HfO₂ in No. 29, indium at the hafnium position, net spin moment: 1 μB for charge 0, 0 μB for charge -1
functional: DFT (r2SCAN)
remark: the same atoms are lower as another defect; from an extrapolated curve; such barriers missed their lab check, and real ones can be far lower
ΔEb for hole capture, q = -1 (classical, from potential energy curves along the configuration coordinate): 0.17 eV
Marcus-theory energy barrier to hole capture, initial charge -1: 0.19 eV

beta-Ga₂O₃, vacancy–sulfur complex (V_Ga–S_O), 4 O around the Ga site (mean 1.84 Å) and 3 Ga around the O site (mean 1.91 Å), M = 0 μ_B for charge -1, 1 μ_B for charge -2, charge -1 in its metastable form
functional: HISS
remark: the same atoms are lower as another defect; a lower electronic state was found; one charge is never the lowest (negative U); one vibration describes it poorly; the host also self-traps holes; such barriers missed their lab check, and real ones can be far lower
ΔEb for hole capture, q = -2 (classical, from potential energy curves along the configuration coordinate): 0.23 eV

β-Si3N4 in P63/m, Ge on Si's site next to P on Si's site, net spin 0 μB at charge -1 and 1 μB at charge -2, in a metastable form at charge -2
functional: DFT (r2SCAN)
remark: it has rearranged away from the named sites; one charge is never the lowest (negative U); such barriers missed their lab check, and real ones can be far lower
classical electron-capture energy barrier from the crossing of the configuration-coordinate curves, initial charge -1: 0.20 eV

GaN, fluorine–scandium complex (Fᵢ–Sc_Ga), net spin moment: 0 μB for charge +1, 1 μB for charge 0
functional: DD-r2SCAN
remark: the same atoms are lower as another defect; one charge is never the lowest (negative U); one vibration describes it poorly; such barriers missed their lab check, and real ones can be far lower
classical electron-capture energy barrier from the crossing of the configuration-coordinate curves, initial charge +1: 0.07 eV
ΔEb for hole capture, q = 0 (classical, from potential energy curves along the configuration coordinate): 0.43 eV

4H-SiC in No. 186, vacancy–phosphorus complex (V_Si–P_Si), h and k Si sites, moment 3 μB for q = 0 and 2 μB for q = -1, metastable structure for q = -1
functional: DD-r2SCAN
remark: the spin is unsure; from an extrapolated curve; such barriers missed their lab check, and real ones can be far lower
classical electron-capture energy barrier from the crossing of the configuration-coordinate curves, initial charge 0: 2.48 eV

Si, antimony–arsenic complex (Sb_Si–As_Si), net spin moment: 1 μB for charge +1, 0 μB for charge 0
functional: HISS
remark: it has rearranged away from the named sites; the pair isn't bound at some charges; one vibration describes it poorly; from an extrapolated curve; such barriers missed their lab check, and real ones can be far lower
classical electron-capture energy barrier from the crossing of the configuration-coordinate curves, initial charge +1: 0.01 eV
ΔEb for hole capture, q = 0 (classical, from potential energy curves along the configuration coordinate): 0.10 eV

cubic In₂O₃, vacancy–gallium complex (V_In–Ga_In), 6-fold O-coordinated In site (mean distance 2.18 Å) and 6-fold O-coordinated In site (mean distance 2.19 Å), total magnetic moment 1 μB for q = -2 and 0 μB for q = -3, metastable configuration for q = -2
functional: hybrid DFT (HSE06)
remark: one charge is never the lowest (negative U); the carrier changes its orbital on the way; such barriers missed their lab check, and real ones can be far lower
classical electron-capture energy barrier from the crossing of the configuration-coordinate curves, initial charge -2: 0.02 eV
electron capture barrier from Marcus theory (initial charge state -2): 0.00 eV

baddeleyite (ZrO₂), scandium at the zirconium position, net spin moment: 1 μB for charge 0, 0 μB for charge -1
functional: HISS
remark: the same atoms are lower as another defect; the host also self-traps holes; from an extrapolated curve; such barriers missed their lab check, and real ones can be far lower
ΔEb for hole capture, q = -1 (classical, from potential energy curves along the configuration coordinate): 0.01 eV
Marcus-theory energy barrier to hole capture, initial charge -1: 0.01 eV